Simulation summary

Compound & System & Method & Remark & Result \\
\hline
α-cristobalite SiO2(101) surface with 4.9 single silanol groups per nm² & band of the skeletal bend at C bonded to three C and N (mixed with the skeletal bend at Mo bonded to three N and O; rock of CH3 bonded to C; the 3rd highest in wavenumber of 3 such; 4 modes per cell) at the reacting site after the step O-H* + Mo(NtBu)2(NMe2)2 → O-Mo(NtBu)2(NMe2)* + HNMe2, cell area 1.6 nm² & rev-vdW-DF2 & such values missed their lab check in r2SCAN+rVV10; the product may have lower forms; less sure, as it couples to atoms that were held & harmonic vibrational frequency (intensity-weighted average) 363 cm^-1 \\
Si(110) with adsorbed H covering the rest of the surface & band of the bend of SiH bonded to Ge (mixed with the bend of H bonded to two Si; one mode per cell) at the reacting site after the step SiH2Cl* → SiH* + HCl(g) (at two bonded surface atoms (Ge-SiH2Cl and Ge-H)), cell area 1.3 nm² & DFT-PBEsol & the product may have lower forms & ω_harm 589 cm^-1 \\